DFT results

Cu atom migration along the coincidence-matched Rh(111)/TiN(111) heterointerface with Ti-terminated TiN, lattices matched 16:13 by surface cells, in-plane rotation 13.9°, TiN lattice strained to fit by -0.4% and -0.4% | RPBE (remark: the same calculation in r2SCAN missed its lab check; an idealized interface; metastable, as the host can rebuild around the defect) | migration energy of the Cu–vacancy pair on Rh sites along [-101]: 1.74 eV | migration energy of the Cu–vacancy pair on Rh sites along [1-21]: 1.74 eV